First-principles data

With PBE, we obtain for Ce2TaPO8 (Cm) a formation energy of -2.76 eV per atom.

With PBE, we obtain for CuZnS2 (P3m1) a bulk modulus B of 70 GPa.

Calculations on InGaAsSb (Pmm2) with PET-OMAD-S (machine-learned potential) yield a formation energy of -0.14 eV per atom.

With PBE, we obtain for SrCd2As2 (P-3m1) (remark: without LO-TO splitting) a highest Γ-point phonon frequency of 155 cm⁻¹.